Task: estimate the r2SCAN meta-GGA result for the (100) surface plane of CaLaGa3O7 [Cmm2].
Answer: E_surf 1.62 J/m^2